Simulation summary

compound  theory  electronic density of states near the Fermi level (within about 0.2 eV) [states/eV per atom]  modulus of rigidity (Hill average) [GPa]  Hill-averaged Young's modulus [GPa]  C11 [GPa]  C12 [GPa]  C44 [GPa]
Heusler NbRu2Al  PBEsol  0.080  126.1  323.9  431.3  160.2  120.1